First-principles data

Ru<sub>2</sub>Si (Fm-3m, cubic), under 12 GPa by hybrid DFT (HSE06) -> calculated band gap E<sub>g</sub> 0.00 eV
Rb<sub>2</sub>SnH<sub>6</sub> (Fm-3m, cubic) by MGGAC -> calculated band gap E<sub>g</sub> 2.57 eV
AgInGa<sub>4</sub>S<sub>4</sub>Se<sub>4</sub> (P-42m, tetragonal), applied [110]–[001] shear of +1.5% by hybrid DFT (HSE06) -> calculated band gap E<sub>g</sub> 1.32 eV
IrPt<sub>3</sub> (I4/mmm, tetragonal) by SOGGA -> calculated band gap E<sub>g</sub> 0.00 eV
CdZn<sub>3</sub>Te<sub>4</sub> (Pmm2, orthorhombic) by MN15 -> calculated band gap E<sub>g</sub> 2.78 eV
Ge3Se4O2 (P1), +2.4% biaxial strain in the (010) plane, other dimensions held by GW (G0W0@r2SCAN) -> calculated band gap E<sub>g</sub> 2.52 eV
SbInSe<sub>2</sub> (R-3m, rhombohedral) by DFT (PBEsol) -> calculated band gap E<sub>g</sub> 0.00 eV
Mg<sub>2</sub>ZnN<sub>2</sub> (I4/mmm, tetragonal), (100) in-plane biaxial strain of -1.2% by hybrid DFT (HSE06) -> calculated band gap E<sub>g</sub> 1.18 eV
NaLa2RbTe4 (P2/m) by B3LYP -> calculated band gap E<sub>g</sub> 2.77 eV
LiCaZrAu (F-43m, cubic) by hybrid DFT (HSE06) -> calculated band gap E<sub>g</sub> 0.00 eV
ScGaAl2N4 (Cmmm), +1% biaxial strain in the (100) plane by DFT (LDA) -> calculated band gap E<sub>g</sub> 2.07 eV
CsBeBrCl<sub>2</sub> (Cc, monoclinic), uniaxially strained by -1.2% along [100] by DFT (r2SCAN) -> calculated band gap E<sub>g</sub> 5.86 eV
CdZn<sub>3</sub>S<sub>2</sub>Se<sub>2</sub> (R3m, rhombohedral) by GW (G0W0@HSE06) -> calculated band gap E<sub>g</sub> 2.20 eV
La<sub>2</sub>NiCuGe<sub>2</sub> (P-6m2, hexagonal) by DFT (LDA) -> calculated band gap E<sub>g</sub> 0.00 eV
Y2Sc3In2N7 (R3m) by hybrid DFT (HSE06) -> calculated band gap E<sub>g</sub> 1.66 eV
Cs<sub>2</sub>CaH<sub>2</sub>F<sub>2</sub> (I4/mmm, tetragonal) by PBE0+SOC -> calculated band gap E<sub>g</sub> 5.27 eV
calcium ferrate(VI) (I-4, tetragonal), constrained to the CaRuO<sub>4</sub> lattice by hybrid DFT (HSE06) -> calculated band gap E<sub>g</sub> 3.04 eV
FeBiTe (P2<sub>1</sub>/c, monoclinic) by DFT (PBEsol) (remark: doubtful: the gap is so narrow that the bands may be crossed or inverted) -> calculated band gap E<sub>g</sub> 0.14 eV
TiAsPS<sub>6</sub> (R3, rhombohedral) by GW (G0W0@PBEsol) -> calculated band gap E<sub>g</sub> 2.54 eV
hexagonal zinc monosulfide by hybrid DFT (HSE06) -> calculated band gap E<sub>g</sub> 3.35 eV; vs measured: band gap 3.91 eV (2H, 2 K, gap at Gamma)
Cd3Ga2 (P-3m1), on the lattice of Ag3Ga2 by MS-B86bl -> calculated band gap E<sub>g</sub> 0.00 eV
CaZnMg2O4 (Pmm2) by r2SCAN+D3(BJ)-ATM -> calculated band gap E<sub>g</sub> 3.33 eV
CaTlInBr4 (Cm) by GW (G0W0@HSE06) -> calculated band gap E<sub>g</sub> 4.56 eV
Sr<sub>2</sub>LaRu<sub>3</sub>O<sub>9</sub> (P-3m1, trigonal) by r2SCAN+rVV10 -> calculated band gap E<sub>g</sub> 0.00 eV
Cu<sub>2</sub>Al (P4/nmm, tetragonal) by DFT (r2SCAN) -> calculated band gap E<sub>g</sub> 0.00 eV
Pt2CuZn (Pmmm) by hybrid DFT (HSE06) -> calculated band gap E<sub>g</sub> 0.00 eV
aluminium monosulfide (P6<sub>3</sub>/mmc, hexagonal), constrained to the GaS lattice by sX-LDA -> calculated band gap E<sub>g</sub> 1.68 eV
Sn2Si3Ge3 (Cm) by evGW0@r2SCAN -> calculated band gap E<sub>g</sub> 0.74 eV
InGa<sub>4</sub>P<sub>5</sub> (R3m, rhombohedral) by hybrid DFT (HSE06) -> calculated band gap E<sub>g</sub> 2.01 eV
MgHgCd<sub>2</sub>Te<sub>4</sub> (Cm, monoclinic) by DFT (r2SCAN) -> calculated band gap E<sub>g</sub> 0.90 eV
Al2SnO5 (Cmcm), on the lattice of Al2TiO5 by hybrid DFT (HSE06) -> calculated band gap E<sub>g</sub> 5.49 eV
Tl<sub>2</sub>Ga<sub>2</sub>AlAs<sub>5</sub> (R3m, rhombohedral) by hybrid DFT (HSE06) -> calculated band gap E<sub>g</sub> 0.00 eV